## tetragonal Mg₅LaY₂ (space group I4/mmm)
hybrid DFT (HSE06) results
density of states within about 0.2 eV of the Fermi energy: 0.559 states/eV per atom

## orthorhombic Tl₂Cu₂GeTe₄ (space group Fmm2)
MACE-MPA-0 (machine-learned potential) results
volume per atom: 29.5 Å³/atom